[r2SCAN meta-GGA] NiCoSe4 (Pca21): net magnetic moment = 0.17 μB per atom
[r2SCAN+U] MnFe2IrO6 (manganese iron iridium oxide) (R3): net magnetic moment = 0.40 μB per atom
[r2SCAN meta-GGA] Sb2Te3 (Pbcn): net magnetic moment = 0.00 μB per atom
[r2SCAN meta-GGA] In2Ta2O5 (indium tantalum oxide) (Pm): net magnetic moment = 0.00 μB per atom
[r2SCANh] BaInGaO4 (I-4): net magnetic moment = 0.00 μB per atom
[r2SCAN meta-GGA] Ti-Mn-Co compound Ti2Mn3Co (P63/mmc): net magnetic moment = 1.26 μB per atom
[r2SCAN+rVV10] SbAsSe3 (P31): net magnetic moment = 0.00 μB per atom
[r2SCAN meta-GGA] LiTiCoGe (lithium titanium cobalt germanide) (F-43m): net magnetic moment = 0.00 μB per atom
[r2SCAN+U] DyNiPtO4 (dysprosium nickel platinum oxide) (C2) (remark: 4f moments left out): net magnetic moment = 0.00 μB per atom
[r2SCAN meta-GGA] LiBe2AlP2Se (P63): net magnetic moment = 0.00 μB per atom
[r2SCAN meta-GGA] Ni5Fe6TiO16 (nickel iron titanium oxide) (P2/m): net magnetic moment = 0.00 μB per atom
[r2SCAN meta-GGA] Ag2InGe (silver indium germanide) (P21/m): net magnetic moment = 0.00 μB per atom
[SCAN] Zr-Au-Tl compound ZrAuTl (F-43m): net magnetic moment = 0.00 μB per atom
[r2SCAN+rVV10] TaO2(NO3) (Cmme): net magnetic moment = 0.00 μB per atom
[r2SCAN meta-GGA] ScInN2 (scandium indium nitride) (P-3m1): net magnetic moment = 0.00 μB per atom
[r2SCAN meta-GGA] YScF6 (yttrium scandium fluoride) (Pmc21): net magnetic moment = 0.00 μB per atom
[r2SCAN+U+rVV10] ScV2O6 (scandium vanadium oxide) (Cm) (remark: the magnetic order is undecided): net magnetic moment = 0.11 μB per atom
[r2SCAN+rVV10] AgGaSnO2 (silver gallium tin oxide) (P-1): net magnetic moment = 0.00 μB per atom
[r2SCAN meta-GGA] Fe3O4 (iron oxide) (R-3m): net magnetic moment = 0.57 μB per atom [experimental value: Fe3O4 (inverse spinel, Fd-3m): saturation moment per atom = 0.586 μB (low temperature)]
[r2SCAN meta-GGA] NiP (nickel phosphide) (Cmc21): net magnetic moment = 0.00 μB per atom
[r2SCAN+rVV10] PtSi2P4 (Pna21): net magnetic moment = 0.00 μB per atom
[r2SCAN meta-GGA] Zn2Be2Se3S (C2): net magnetic moment = 0.00 μB per atom
[r2SCAN meta-GGA] GdY3RuI5 (gadolinium yttrium ruthenium iodide) (P1) (remark: the magnetic order is undecided): net magnetic moment = 0.78 μB per atom
[r2SCAN meta-GGA] Zr-Ta-Zn compound ZrTa2Zn (F-43m): net magnetic moment = 0.00 μB per atom